{"formula": "MgSrOTe", "sg": "P6_3mc, #186", "xc": "r2SCAN+D3(BJ)-ATM", "static ε_r": 9.3}
{"formula": "SrO2", "sg": "Cmcm, #63", "case": "-2% [100] uniaxial strain", "xc": "r2SCAN", "static ε_r": 6.5}
{"formula": "ScYLa2O6", "sg": "P-6m2, #187", "xc": "PBEsol", "static ε_r": 21.0}
{"formula": "CaSrNI", "sg": "P-3m1, #164", "case": "-1% isotropic strain within the (0001) plane", "xc": "PBEsol", "static ε_r": 15.2}
{"formula": "ecandrewsite (TiZnO3)", "case": "+2.25% strain along [0001], no Poisson relaxation", "xc": "r2SCAN+D3(BJ)-ATM", "static ε_r": 25.5, "experiment": "unstrained TiZnO3 (R-3): static permittivity 19 (ceramic, at 10 GHz)"}
{"formula": "GeO2", "sg": "Ima2, #46", "xc": "PBEsol", "static ε_r": 4.5, "experiment": "GeO2 (phase not stated): static permittivity 7.44 (in the basal plane, 298 K, infrared)"}
{"formula": "BeTe", "sg": "F-43m", "case": "+4.5% shear strain between [110] and [001]", "xc": "PBEsol", "static ε_r": 8.6}
{"formula": "GaAg2BSSe3", "sg": "P1, #1", "case": "+2% isotropic strain within the (001) plane", "xc": "r2SCAN", "static ε_r": 10.9}
{"formula": "Ga3GeCN3", "sg": "Pm, #6", "case": "at the lattice parameters of Ga3SiCN3", "xc": "r2SCAN+D3(BJ)-ATM", "static ε_r": 9.7}
{"formula": "Hf2Lu2O5Se2", "sg": "I4/mmm, #139", "case": "at the lattice parameters of La2Hf2O5Se2", "xc": "PBEsol", "static ε_r": 31.9}
{"formula": "Rb2PbZnF6", "sg": "Fm-3m", "xc": "PBEsol", "static ε_r": 19.1}
{"formula": "AlSc2F9", "sg": "P-3m1, #164", "case": "-1.6% isotropic strain within the (0001) plane", "xc": "PBEsol", "static ε_r": 6.9}
{"formula": "InLuS2", "sg": "R3m, #160", "xc": "PBEsol", "static ε_r": 40.4}
{"formula": "TlRb2NaF6", "sg": "R-3, #148", "xc": "PBEsol", "static ε_r": 10.2}
{"formula": "Ca3SrS4", "sg": "P4/mmm, #123", "case": "-1.5% [110] uniaxial strain", "xc": "PBEsol", "static ε_r": 12.1}
{"formula": "Ca2RbCl5", "sg": "Immm, #71", "case": "at a pressure of 4.5 GPa", "xc": "PBEsol", "static ε_r": 6.7}
{"formula": "Be2KBO3F2", "sg": "R32, #155", "case": "-2.25% isotropic strain within the (10-10) plane", "xc": "PBEsol", "static ε_r": 5.5}
{"formula": "BeGePAs", "sg": "Cc, #9", "xc": "PBEsol", "remark": "doubtful", "static ε_r": 13.0}
{"formula": "Ca4As2HI", "sg": "R-3m", "xc": "PBEsol", "static ε_r": 23.3}
{"formula": "AlAg2BTe3Se", "sg": "P1, #1", "xc": "PBEsol", "remark": "doubtful", "static ε_r": 11.7}
{"formula": "KLiPdF6", "sg": "P312", "case": "on the lattice of RbLiPdF6", "xc": "r2SCAN", "static ε_r": 5.4}
{"formula": "M'-type TaYO4", "xc": "r2SCAN", "static ε_r": 15.8}
{"formula": "Rb2ZrCl2Br4", "sg": "C2/m", "case": "on the lattice of Rb2TiCl2Br4", "xc": "PBEsol", "static ε_r": 9.3}
{"formula": "CdKSbBrCl5", "sg": "P1, #1", "xc": "PBEsol", "static ε_r": 11.0}